| formula | case | functional | remark | result |
|---|---|---|---|---|
| TiO(CH3CH(CH3)O)(a) → TiO(a) + CH3CH(CH3)O(a) on mixed N/Ti-terminated TiN (100) | - | optB88-vdW//rev-vdW-DF2 | the same calculation in rev-vdW-DF2 missed its lab check | activation barrier from the adsorbed reactant 1.86 eV |
| the reaction cyclo[C(CH2)CHCHCHCH]* → cyclo[C(CH)CHCHCHCH]* + H* on Ir(100) | - | rev-vdW-DF2 | this method missed its lab check | activation barrier from the adsorbed reactant 0.78 eV; energy of the transition state relative to the gas-phase reactant -3.57 eV |
| elementary step Nb(CH3)3Cl2* → Nb(CH2)(CH3)2Cl2* + H* on the Si termination of NbSi2(10-12) at 5.2 nm⁻² I precoverage | cell cross-section 1.53 nm^2 | RPBE//rev-vdW-DF2 | the reactant is unbound in this method, so this means little | activation barrier from the adsorbed reactant 1.92 eV |
| CH3C(CH)N* → CH2C(CH)N* + H* on Al/Cu-terminated θ-CuAl2(101) | - | rev-vdW-DF2 | this method missed its lab check; the surface itself rearranges | activation barrier from the adsorbed reactant 1.27 eV |
| the reaction N2H4* → 2 NH2* on Mo(321) precovered with 10.8 F per nm² | 1.11 nm² cell | rev-vdW-DF2 | this method missed its lab check on clean surfaces' barriers; the layer rearranges into a higher form than its reference, and a lower one may exist | activation barrier from the adsorbed reactant 0.76 eV |
| reaction (CH3)2NNH2* → N(CH3)2* + NH2* on Rh(111) precovered with 1.9 (MeCp) per nm² | cell cross-section 1.57 nm^2 | rev-vdW-DF2 | this method missed its lab check on clean surfaces' barriers | activation barrier from the adsorbed reactant 0.34 eV |
| dissociation of adsorbed (CH3)2NNH2 into adsorbed N(CH3)2 and adsorbed NH2 on Ru(0001) bearing 1.9 1,3-cyclohexadiene molecules per nm² | 1.59 nm² cell, chd: 1,3-cyclohexadiene | RPBE//rev-vdW-DF2 | the reactant is unbound in this method, so this means little | activation barrier from the adsorbed reactant 0.33 eV |
| adsorbed cyclo[C(CH3)(SiH2)CHCHCHCH] → adsorbed methylcyclopentadienyl + adsorbed SiH2 on HfSi(210), Si-terminated, axes b < c < a | - | r2SCAN+rVV10//rev-vdW-DF2 | the same calculation in rev-vdW-DF2 missed its lab check | activation barrier from the adsorbed reactant 0.39 eV |
| the reaction CCHCC* → CCCC* + H* on Al/Ru-terminated RuAl(110) | - | optB88-vdW//rev-vdW-DF2 | the same calculation in rev-vdW-DF2 missed its lab check | activation barrier from the adsorbed reactant 1.15 eV |
| Al(dmap)(CH3)2(ads) → Al(CH3)2(ads) + dmap(ads) on Al-terminated Ni2Al3(10-11) | dmap: 1-dimethylamino-2-propoxide | RPBE//rev-vdW-DF2 | the barrier may be too low, as DFT didn't follow the whole path; DFT didn't follow the whole path | activation barrier from the adsorbed reactant 0.46 eV; energy of the transition state relative to the gas-phase reactant 0.19 eV |
| reaction Al(acac)* → Al* + acac* on Al-terminated NiAl(100) | acac: acetylacetonate | RPBE//rev-vdW-DF2 | DFT didn't follow the whole path | activation barrier from the adsorbed reactant 0.38 eV |
| SiH3N(CH3)2(ads) → N(CH3)2(ads) + SiH3(ads) on TaSi2(10-12) (Si termination, Si precoverage 11.8 nm⁻²) | cell cross-section 1.53 nm^2 | r2SCAN+rVV10//rev-vdW-DF2 | the same calculation in rev-vdW-DF2 missed its lab check on clean surfaces' barriers | activation barrier from the adsorbed reactant 0.51 eV; reverse activation barrier from the separately adsorbed products 1.25 eV; energy of the transition state relative to the gas-phase reactant -0.71 eV |